Computed values

Pd13Te3 (space group Fd-3m), Ni substituting for Pd (next to 1 Te), 1 in 26; DFT-HSE06; N(E) within ~0.4 eV of EF 0.430 states/eV per atom
Mg5Zn intermetallic (space group R32, No. 155), mercury at the zinc position, 1/8 substitution; WC (remark: doubtful); N(E) within ~0.4 eV of EF 0.323 states/eV per atom
Mg3Hf3Zr (space group P63/m), neutral Hf vacancy, 28-atom cell; DFT-HSE06; N(E) within ~0.4 eV of EF 0.655 states/eV per atom
Y3Ag2Al7 intermetallic (space group C2/m, No. 12); DFT-PBEsol; N(E) within ~0.4 eV of EF 0.372 states/eV per atom
Ca2RhAl3 (space group R-3m); BEEF-vdW; N(E) within ~0.4 eV of EF 0.515 states/eV per atom
Al (space group P4132, No. 213), germanium on a lattice site (site 1 of 2), 1/40 substitution; DFT-r2SCAN (remark: doubtful); N(E) within ~0.4 eV of EF 0.364 states/eV per atom
niobium zinc aluminum carbide Nb4ZnAlC2 (space group P-6m2, No. 187), neutral zinc antisite on the carbon site, cell size N_atoms = 32; DFT-HSE06; N(E) within ~0.4 eV of EF 0.355 states/eV per atom
tetrataenite (FeNi), germanium at the nickel position, 25% Ge doping; DFT-r2SCAN; N(E) within ~0.4 eV of EF 0.559 states/eV per atom; near-EF spin polarization -39.25 %; M_tot per cell 12.89 μ_B; largest atomic spin magnetic moment 2.890 μ_B
Ti4Zn intermetallic (space group I4/mmm, No. 139); r²SCAN+D3(BJ); N(E) within ~0.4 eV of EF 1.130 states/eV per atom
TiPd2 intermetallic (space group I4/mmm, No. 139); r²SCAN+D3(BJ)-ATM; N(E) within ~0.4 eV of EF 0.589 states/eV per atom
Y6Rh2AlIn5Ge4 (space group Amm2); DFT-PBEsol; N(E) within ~0.4 eV of EF 0.336 states/eV per atom; ΔH_mix relative to Y3RhAl3Ge2 (P-62m) and Y3RhIn3Ge2 (P-62m) 0.733 meV per atom
CaPt7Sb2P2 (space group I4/mmm), neutral P vacancy, 24-atom cell; HSE03 (remark: doubtful: the average over energy may be far from the value at the Fermi level itself, and can even change the other way); N(E) within ~0.4 eV of EF 0.272 states/eV per atom
Ni2Ag2Cu2Al9 intermetallic (space group P3m1, No. 156), iron at the copper position (site 2 of 2), 1/6 substitution; r²SCAN+rVV10; N(E) within ~0.4 eV of EF 0.213 states/eV per atom
Li5Cu intermetallic (space group Amm2, No. 38); HISS (remark: doubtful: it relaxed to a cell whose proportions differ from the given one's by over 8%); N(E) within ~0.4 eV of EF 0.327 states/eV per atom
Ta5Rh intermetallic (space group Cmmm, No. 65); DFT-HSE06; N(E) within ~0.4 eV of EF 0.598 states/eV per atom
La4SbSi2 (space group I-42d, No. 122); DFT (LDA); N(E) within ~0.4 eV of EF 0.752 states/eV per atom
tantalum tungsten molybdenum phosphide TaWMoP3 (space group Pmm2, No. 25), neutral tungsten antisite on the tantalum site (site 1 of 2), cell size N_atoms = 48; DFT-r2SCAN; N(E) within ~0.4 eV of EF 0.361 states/eV per atom
La4InCl5 (space group P-1); r²SCAN+SOC; N(E) within ~0.4 eV of EF 0.503 states/eV per atom
ZrCo2Zn intermetallic (space group P4/mmm, No. 123), neutral zirconium antisite on the zinc site, cell size N_atoms = 32; DFT-HSE06; N(E) within ~0.4 eV of EF 0.216 states/eV per atom
C7GeSi6Sn2 (space group R3m, No. 160), neutral germanium antisite on the carbon site (site 7 of 7), cell size N_atoms = 48; DFT-r2SCAN; N(E) within ~0.4 eV of EF 0.091 states/eV per atom
Cu2ZnSnO4 (space group Pmm2), In substituting for Cu (site 1 of 2), 1 in 8; rVV10 (remark: doubtful: the cells may differ in a second way, such as a distortion that only some of them made, so their differences needn't come from the stated change); N(E) within ~0.4 eV of EF 0.284 states/eV per atom
titanium tungsten aluminum carbide TiW2AlC2 (space group P63/mmc, No. 194), silicon at the aluminum position, 1/8 substitution; DFT-r2SCAN; N(E) within ~0.4 eV of EF 0.433 states/eV per atom
PdMoP2 (space group P63/mmc), neutral P vacancy, 32-atom cell; DFT-PBEsol; N(E) within ~0.4 eV of EF 0.391 states/eV per atom
Co2PdNi2 intermetallic (space group R3m, No. 160), lithium at the palladium position, 25% Li doping; DFT-r2SCAN; N(E) within ~0.4 eV of EF 0.949 states/eV per atom; near-EF spin polarization -71.46 %; M_tot per cell 20.97 μ_B; largest atomic spin magnetic moment 1.954 μ_B
CrB-type BMn, rhenium at the manganese position, 1/12 substitution; DFT-PBEsol; N(E) within ~0.4 eV of EF 0.646 states/eV per atom; near-EF spin polarization 18.62 %; M_tot per cell 17.97 μ_B; largest atomic spin magnetic moment 1.781 μ_B
W2Mo2CrC5 (space group Amm2), O substituting for C (site 4 of 5), 1 in 25; DFT-PBEsol; N(E) within ~0.4 eV of EF 0.197 states/eV per atom
Y2Cu3Al2 intermetallic (space group C2/m, No. 12); DFT-HSE06; N(E) within ~0.4 eV of EF 0.444 states/eV per atom; Γ-point frequency of the computational cell's topmost phonon branch 289.0 1/cm
Mg5In6Ga (space group Immm); DFT-r2SCAN; N(E) within ~0.4 eV of EF 0.367 states/eV per atom
PdCu4In intermetallic (space group F-43m, No. 216), tin at the indium position, 1/4 substitution; DFT (LDA); N(E) within ~0.4 eV of EF 0.360 states/eV per atom
TiCr2Mn intermetallic (space group F-43m, No. 216); DFT-r2SCAN; N(E) within ~0.4 eV of EF 0.730 states/eV per atom
Au2Ag7Sn3 intermetallic (space group Amm2, No. 38), gallium at the tin position (next to 6 Ag and 6 Sn), 1/9 substitution; r²SCAN+SOC; N(E) within ~0.4 eV of EF 0.290 states/eV per atom
MgIrZn2 intermetallic (space group I-4m2, No. 119), silver at the magnesium position, 1/9 substitution; vdW-DF2; N(E) within ~0.4 eV of EF 0.422 states/eV per atom